Simulation summary

We ran r²SCAN+rVV10 on Au₂Ba₄Br(0001) surface (R-3m) and found that its surface energy γ is 0.2 J/m^2.

We ran HSE06 on Be₂SSe (R3m) and found that its net magnetic moment μ is 0.0 μB/atom.

We ran HSE06 on Be₂SSe₃Zn₂ (C2) and found that its calculated band-gap energy is 3.6 eV.

We ran r2SCAN on Ba₂Gd₅Te₇(001) surface (I4/mmm) and found that its vacuum work function is 1.8 eV.

When Ca2As2O7 (C2) is calculated with r²SCAN+rVV10, the formation energy per atom is -2.3 eV atom⁻¹.

When TaWTcC2N (Amm2) is calculated with r2SCAN, the net magnetic moment μ is 0.0 μB/atom.

When Sr9Bi2Te6 (P-1) is calculated with r²SCAN+rVV10, the formation energy per atom is -1.7 eV atom⁻¹.

We ran r2SCAN on O₇Sb₂Si₂ (P-1) and found that its formation energy per atom is -2.3 eV atom⁻¹.

When AlMoTaW(111) surface (Pmmm) is calculated with r2SCAN, the vacuum work function is 4.1 eV.

We ran r2SCAN on AlIr₃Ti₂(310) surface (C2/m) and found that its vacuum work function is 4.6 eV.

When the (212) surface of Ba2InBi2F (P212121) is calculated with r²SCAN+rVV10 (remark: may be polar), the surface energy γ is 0.6 J/m^2.

We ran r2SCAN on Fe6Ga2N (Fm-3m) and found that its maximum on-site magnetic moment is 2.49 Bohr magnetons, its Js is 0.00 T, its unsigned degree of spin polarisation at EF is 0.00 % and its energy of the lowest non-ferromagnetic order relative to the ferromagnetic state is -39 meV per magnetic atom.

We ran derived from HSE06, and from the study of self-trapping (r²SCAN, with the carrier's self-interaction removed), with any spin-orbit correction on Cl₈GeH₈S₈Zn₇ (P1) and found that its calculated conduction band minimum relative to the small hole polaron level, with any spin-orbit correction to Eg is 1.92 eV.

When ClLiSiSr₂ (P6₃/mmc) is calculated with r²SCAN+rVV10, the volume is 27 Å3/atom.

When BaPdSi(410) surface (P2₁3) is calculated with PBEsol, the vacuum work function is 3.1 eV.

When Co₁₂Cu₂Fe₁₅Ga₃ (P4/mmm) is calculated with r2SCAN, the calculated density is 8.42 g/cm3, the energy relative to competing phases is 54 meV per atom, the atomization energy per atom is 4.62 eV atom⁻¹ and the density of states at the Fermi energy is 0.32 per eV per atom.

When Cs2Ba2HfNb2O10 (Fmm2) is calculated with r2SCAN, the shear elastic modulus is 41 GPa and the E is 102 GPa.

When V3AuC2 (R-3m) is calculated with r2SCAN, the formation energy per atom is -0.5 eV atom⁻¹.

When MgHg30Be8TcSe40 (P1) is calculated with r²SCAN+rVV10, the volume is 26 Å3/atom.

When Bi₂Ga₂NaRh₄ (P4/mmm) is calculated with r2SCAN, the volume is 19 Å3/atom.

We ran HSEsol on Ca₇O₄₈PoTa₁₆ (Fmm2) and found that its net magnetic moment μ is 0.0 μB/atom.

We ran r2SCAN on BaCuGa(10-13) surface (P6₃/mmc) and found that its surface energy γ is 0.6 J/m^2.

We ran r²SCAN+rVV10 on a neutral Se vacancy in MgCdZn2Se4 (I-42m) (Se-rich) and found that its defect formation enthalpy ΔHf is 3.5 eV.

When normal spinel In₂MgS₄ is calculated with r²SCAN+rVV10, the calculated minimum direct energy gap is 2.17 eV.